Computed values

With HSE06, we obtain for interstitial Mo in beta-Ga2O3 [C2/m] (remark: this charge state isn't settled) a shortest Mo–O bond length, q = +6 of 1.74 angstrom, a shortest Mo–O bond length, q = +5 of 1.92 angstrom, a shortest Mo–O bond length, q = +4 of 1.98 angstrom, a shortest Mo–O bond length, q = +3 of 2.00 angstrom and a shortest Mo–O bond length, q = +2 of 1.99 angstrom.